Q: What does r2SCAN (on a learned potential's structures, which DFT didn't relax again where its forces were small, with any size correction from that potential's own relaxations) give for LiMnSiO4 [P2_12_12_1] (ion: Li, by: vacancy, directions: 1)?
A: The migration barrier for vacancy-mediated Li diffusion is 0.27 eV.